{"compound": "CeYCu2Zn2P4", "space_group": "Pc", "system": "2 + 2 superlattice", "method": "PBE", "mean separation ⟨d⟩ between cerium and its 12 closest neighbors [Å]": 3.117, "mean separation ⟨d⟩ between yttrium and its 12 closest neighbors [Å]": 3.104}